Computed values

CuGaMn (P63/mmc, No. 194) (+2.4% biaxial strain in the (11-20) plane) was studied in SevenNet-l3i5 (machine-learned potential), where its strain energy equals 5.250 meV per atom and its direction-averaged in-plane stress σip (positive for tension) equals 2.352 GPa.
Within PBEsol, GaIn4P3Sb2 (R3m, No. 160) (+1.6% biaxial strain in the (11-20) plane) is found to have a strain energy of 4.361 meV per atom and a direction-averaged in-plane stress σip (positive for tension) of 1.512 GPa.